{"compound": "In (indium metal)", "space_group": "I4/mmm", "system": "body-centred tetragonal structure, in shear on (011) along [1-11], other stresses relaxed", "method": "RPBE", "remark": "the same calculation in r2SCAN missed its lab check; in r2SCAN the structure is unstable, or nearly so, even before it's strained; so low a stress is rough, and there may be a later peak; the functionals may not fail in the same way; earlier instabilities weren't tested", "ideal shear strength (ISS) taken as the first peak in true stress [GPa]": 0.46}
{"compound": "Ru (elemental ruthenium)", "space_group": "Fm-3m", "system": "sheared along [-1-12] on (111), cell otherwise free to relax", "method": "RPBE", "remark": "the same calculation in r2SCAN missed its lab check; in r2SCAN an instability sets in before the peak", "ideal shear strength (ISS) taken as the first peak in true stress [GPa]": 29.4}
{"compound": "BeTe (beryllium telluride)", "space_group": "F-43m", "system": "sheared along [1-10] on (111), cell otherwise free to relax", "method": "GGA-PBEsol", "remark": "the same calculation in r2SCAN missed its lab check", "ideal shear strength (ISS) taken as the first peak in true stress [GPa]": 7.03}
{"compound": "GaAs (gallium monoarsenide)", "space_group": "F-43m", "system": "ordered alloy formed by replacing 1 out of every 8 Ga atoms with Si, charge-neutral Ga7SiAs8 cell with F-43m symmetry, sheared on the (111) plane in the [11-2] direction, remaining stresses relaxed to zero", "method": "r²SCAN", "remark": "not checked against measurements; another distortion may set in much earlier; earlier instabilities weren't tested", "ideal shear strength (ISS) taken as the first peak in true stress [GPa]": 5.73, "engineering shear strain γ_m corresponding to the stress maximum [%]": 43.8, "relative change in theoretical shear strength compared with the undoped material [%]": -9.9}